ordered SrHf0.5Ti0.5O3 [Amm2], +4.5% shear strain between [001] and [100] by DFT (PBEsol) (remark: doubtful) => harmonic average of the effective mass of holes over crystal directions 1.316 m_0
Pt1 S2 Se2 Sn1 [P2/m] by PBE+D3(BJ) (remark: doubtful: the gap is so narrow that the bands may be inverted) => harmonic average of the effective mass of holes over crystal directions 0.272 m_0
Cs2SnPbI6 [P4/m] by DFT (PBE) => harmonic average of the effective mass of holes over crystal directions 0.161 m_0
Br6 Cs2 Pb1 Sn1 [Fm-3m], +1.6% uniaxial strain along [001], other dimensions held by revTPSS => harmonic average of the effective mass of holes over crystal directions 0.120 m_0
O2 Zr1 [P42/nmc], +3% uniaxial strain along [110], other dimensions held by DFT-LDA (remark: doubtful) => harmonic average of the effective mass of holes over crystal directions 1.373 m_0
tetragonal perovskite SrHfO3 by DFT (PBE) (remark: doubtful) => harmonic average of the effective mass of holes over crystal directions 2.198 m_0
Li1 Nb1 O3 [P21/c], +3% uniaxial strain along [010], other dimensions held by DFT (PBEsol) (remark: doubtful) => harmonic average of the effective mass of holes over crystal directions 4.308 m_0
F1 S3 Sc1 Sr2 [I4mm] by DFT (PBE) (remark: doubtful) => harmonic average of the effective mass of holes over crystal directions 0.590 m_0
defect chalcopyrite CdGa2Se4 [I-4] by DFT-LDA => harmonic average of the effective mass of holes over crystal directions 0.246 m_0
ordered MoS0.25Se1.25Te0.5 [Pm], -2.25% uniaxial strain along [010] by PBE+D3(BJ) => harmonic average of the effective mass of holes over crystal directions 1.354 m_0, energy difference ΔE with respect to the unstrained lattice 5.982 meV atom⁻¹, stress along the uniaxial loading direction (positive for tension) -4.150 GPa
Al1 Ga2 In3 P6 [Cm], +2% uniaxial strain along [100], other dimensions held by DFT (PBEsol) => harmonic average of the effective mass of holes over crystal directions 0.183 m_0, energy difference ΔE with respect to the unstrained lattice 3.901 meV atom⁻¹, stress along the uniaxial loading direction (positive for tension) 2.798 GPa
orthorhombic tridymite (SiO2) [C2221], +1% biaxial strain in the (001) plane by DFT (PBEsol) (remark: doubtful) => harmonic average of the effective mass of holes over crystal directions 2.381 m_0
As1 B6 P5 [Cm] by DFT (PBEsol) => harmonic average of the effective mass of holes over crystal directions 0.273 m_0
1T-HfSe2, +0.5% biaxial strain in the (0001) plane by r2SCAN+rVV10 => harmonic average of the effective mass of holes over crystal directions 0.563 m_0, energy difference ΔE with respect to the unstrained lattice 0.529 meV atom⁻¹, mean in-plane stress σ∥ (positive = tensile) 0.732 GPa
ordered LiTa0.5Nb0.5O3 [R3], -3% uniaxial strain along [0001] by GLLB-SC (remark: doubtful) => harmonic average of the effective mass of holes over crystal directions 3.452 m_0
Bi1 Sb3 Te6, two-dimensional (2D) nanosheet, +2% biaxial strain in its plane by DFT (PBE) => harmonic average of the effective mass of holes over crystal directions 0.533 m_0, energy difference ΔE with respect to the unstrained lattice 5.109 meV atom⁻¹, mean in-plane 2D stress (positive = tensile) 1.319 N/m